r2SCAN+U+rVV10 predicts that CrSO₄·5H₂O [P1̄] has a Cr 3d PDOS per atom integrated over occupied states of 4.4, a band center ε_3d − E_VBM of occupied Cr states of -1.77 eV, a H 1s PDOS per atom integrated over occupied states of 0.3, a band center ε_1s − E_VBM of occupied H states of -9.87 eV, a S 3p PDOS per atom integrated over occupied states of 1.2 and a band center ε_3p − E_VBM of occupied S states of -8.83 eV.

r2SCAN+rVV10 predicts that C₂₀H₁₈O₂ [P2₁/c] has a C 2p PDOS per atom integrated over occupied states of 2.8, a band center ε_2p − E_VBM of occupied C states of -5.29 eV, a H 1s PDOS per atom integrated over occupied states of 0.7, a band center ε_1s − E_VBM of occupied H states of -6.06 eV, an O 2p PDOS per atom integrated over occupied states of 4.2 and a band center ε_2p − E_VBM of occupied O states of -4.89 eV.

r2SCAN meta-GGA gives Sc₄Ni₂PdZn [R3̄m] a Sc 3d PDOS per atom integrated over occupied states of 1.9, a mean energy of the filled scandium 3d states measured from the Fermi level of -2.07 eV, a Ni 3d PDOS per atom integrated over occupied states of 8.9, a mean energy of the filled nickel 3d states measured from the Fermi level of -1.95 eV, a Pd 4d PDOS per atom integrated over occupied states of 9.3 and a mean energy of the filled palladium 4d states measured from the Fermi level of -3.96 eV.

r2SCAN meta-GGA predicts that Fr₃RhH₆ [Fm3̄m] has a Rh 4d PDOS per atom integrated over occupied states of 8.3, a band center ε_4d − E_VBM of occupied Rh states of -0.86 eV, a H 1s PDOS per atom integrated over occupied states of 1.3 and a band center ε_1s − E_VBM of occupied H states of -1.87 eV.

r2SCAN meta-GGA gives Pd₁₄AgBi [P4/mmm] a Pd 4d PDOS per atom integrated over occupied states of 9.3, a mean energy of the filled palladium 4d states measured from the Fermi level of -2.40 eV, an Ag 4d PDOS per atom integrated over occupied states of 9.8, a mean energy of the filled silver 4d states measured from the Fermi level of -4.18 eV, a Bi 6s PDOS per atom integrated over occupied states of 1.6 and a mean energy of the filled bismuth 6s states measured from the Fermi level of -11.63 eV.

r2SCAN meta-GGA predicts that olivine LiMgAsO₄ has an As 4s PDOS per atom integrated over occupied states of 0.5, a band center ε_4s − E_VBM of occupied As states of -7.92 eV, an As 4p PDOS per atom integrated over occupied states of 1.2, a band center ε_4p − E_VBM of occupied As states of -4.44 eV, an O 2p PDOS per atom integrated over occupied states of 5.1 and a band center ε_2p − E_VBM of occupied O states of -2.13 eV.

r2SCAN+rVV10 gives Tl₃SiTe₃ [P1̄] a Tl 6s PDOS per atom integrated over occupied states of 1.9, a band center ε_6s − E_VBM of occupied Tl states of -4.97 eV, a Tl 6p PDOS per atom integrated over occupied states of 1.1, a Si 3p PDOS per atom integrated over occupied states of 2.6, a Te 5s PDOS per atom integrated over occupied states of 1.7 and a band center ε_5s − E_VBM of occupied Te states of -10.67 eV.

r2SCAN+U gives SrLaMnTiO₆ [P1] a La 5d PDOS per atom integrated over occupied states of 1.1, a band center ε_5d − E_VBM of occupied La states of -3.80 eV, a La 4f PDOS per atom integrated over occupied states of 0.2, a band center ε_4f − E_VBM of occupied La states of -2.84 eV, a Mn 3d PDOS per atom integrated over occupied states of 4.9 and a band center ε_3d − E_VBM of occupied Mn states of -3.92 eV.

r2SCAN meta-GGA predicts that Ni2Rh3Cu [C2/c] has a Ni 3d PDOS per atom integrated over occupied states of 8.7, a mean energy of the filled nickel 3d states measured from the Fermi level of -2.14 eV, a Rh 4d PDOS per atom integrated over occupied states of 8.3, a mean energy of the filled rhodium 4d states measured from the Fermi level of -2.99 eV, a Cu 3d PDOS per atom integrated over occupied states of 9.7 and a mean energy of the filled copper 3d states measured from the Fermi level of -2.88 eV.

r2SCAN meta-GGA predicts that K4Au7Ge2 [R-3m] has a K 3p PDOS per atom integrated over occupied states of 6.0, a mean energy of the filled potassium 3p states measured from the Fermi level of -15.45 eV, an Au 5d PDOS per atom integrated over occupied states of 9.8, a mean energy of the filled gold 5d states measured from the Fermi level of -4.56 eV, a Ge 4s PDOS per atom integrated over occupied states of 1.5 and a mean energy of the filled germanium 4s states measured from the Fermi level of -9.11 eV.

r2SCAN+rVV10 predicts that RbAg7Br12 [Im-3] has a Rb 4p PDOS per atom integrated over occupied states of 6.0, a mean energy of the filled rubidium 4p states measured from the Fermi level of -10.05 eV, an Ag 4d PDOS per atom integrated over occupied states of 9.7, a mean energy of the filled silver 4d states measured from the Fermi level of -3.31 eV, a Br 4p PDOS per atom integrated over occupied states of 5.5 and a mean energy of the filled bromine 4p states measured from the Fermi level of -2.62 eV.

r2SCAN meta-GGA gives Nb₂Ni₂Sn [P4₂/mnm] a Sn 5p PDOS per atom integrated over occupied states of 2.9 and a mean energy of the filled tin 5p states measured from the Fermi level of -4.05 eV.

r2SCAN meta-GGA predicts that BaMgPt [Pnma] has a Ba 5p PDOS per atom integrated over occupied states of 6.0, a mean energy of the filled barium 5p states measured from the Fermi level of -13.82 eV, a Pt 5d PDOS per atom integrated over occupied states of 9.5 and a mean energy of the filled platinum 5d states measured from the Fermi level of -2.92 eV.

r2SCAN meta-GGA predicts that La₂Cu₃Si [Fmmm] has a La 5d PDOS per atom integrated over occupied states of 2.2, a mean energy of the filled lanthanum 5d states measured from the Fermi level of -2.22 eV, a La 4f PDOS per atom integrated over occupied states of 0.2, a mean energy of the filled lanthanum 4f states measured from the Fermi level of -1.75 eV, a Cu 3d PDOS per atom integrated over occupied states of 9.7 and a mean energy of the filled copper 3d states measured from the Fermi level of -3.19 eV.

r2SCAN meta-GGA gives PdAg₄Au₃ [C2/m] a Pd 4d PDOS per atom integrated over occupied states of 9.5, a mean energy of the filled palladium 4d states measured from the Fermi level of -2.16 eV, an Ag 4d PDOS per atom integrated over occupied states of 9.9, a mean energy of the filled silver 4d states measured from the Fermi level of -4.67 eV, an Au 5d PDOS per atom integrated over occupied states of 9.8 and a mean energy of the filled gold 5d states measured from the Fermi level of -4.31 eV.

r2SCAN meta-GGA predicts that Pd6Sb2Se [P-62m] has a Se 4p PDOS per atom integrated over occupied states of 4.3 and a mean energy of the filled selenium 4p states measured from the Fermi level of -5.02 eV.

r2SCAN meta-GGA predicts that Ba4NpN5 [I4] has a Ba 5p PDOS per atom integrated over occupied states of 5.9, a band center ε_5p − E_VBM of occupied Ba states of -12.87 eV, a Np 6d PDOS per atom integrated over occupied states of 2.2, a band center ε_6d − E_VBM of occupied Np states of -2.76 eV, a Np 5f PDOS per atom integrated over occupied states of 3.7 and a band center ε_5f − E_VBM of occupied Np states of -1.71 eV.

r2SCAN+rVV10 gives C₂H₁₂F₆N₂Si [Pnnm] a N 2p PDOS per atom integrated over occupied states of 4.1, a band center ε_2p − E_VBM of occupied N states of -5.15 eV, a H 1s PDOS per atom integrated over occupied states of 0.6, a band center ε_1s − E_VBM of occupied H states of -4.35 eV, a Si 3p PDOS per atom integrated over occupied states of 0.6 and a band center ε_3p − E_VBM of occupied Si states of -3.84 eV.

r2SCAN meta-GGA gives MoMn₄Ru [F4̄3m] a Mo 4d PDOS per atom integrated over occupied states of 5.4, a mean energy of the filled molybdenum 4d states measured from the Fermi level of -2.33 eV, a Mn 3d PDOS per atom integrated over occupied states of 5.7, a mean energy of the filled manganese 3d states measured from the Fermi level of -3.04 eV, a Ru 4d PDOS per atom integrated over occupied states of 7.4 and a mean energy of the filled ruthenium 4d states measured from the Fermi level of -2.64 eV.

r2SCAN meta-GGA gives CsNbV2O8 [P21/m] an O 2p PDOS per atom integrated over occupied states of 4.8 and a band center ε_2p − E_VBM of occupied O states of -1.99 eV.

r2SCAN meta-GGA predicts that CaMg₄Si₃ [P4/mmm] has a Si 3p PDOS per atom integrated over occupied states of 4.3 and a mean energy of the filled silicon 3p states measured from the Fermi level of -2.76 eV.

r2SCAN meta-GGA gives Au₅Al₄ [Immm] an Au 5d PDOS per atom integrated over occupied states of 9.6, a mean energy of the filled gold 5d states measured from the Fermi level of -5.57 eV, an Al 3p PDOS per atom integrated over occupied states of 2.4 and a mean energy of the filled aluminum 3p states measured from the Fermi level of -4.82 eV.

r2SCAN meta-GGA predicts that Au₆InGe₂ [C2/m] has a Ge 4s PDOS per atom integrated over occupied states of 1.7, a mean energy of the filled germanium 4s states measured from the Fermi level of -8.35 eV, a Ge 4p PDOS per atom integrated over occupied states of 2.7 and a mean energy of the filled germanium 4p states measured from the Fermi level of -3.93 eV.

r2SCAN+U predicts that CsRb₂MoF₆ [P2₁/c] has a F 2p PDOS per atom integrated over occupied states of 5.7 and a band center ε_2p − E_VBM of occupied F states of -3.98 eV.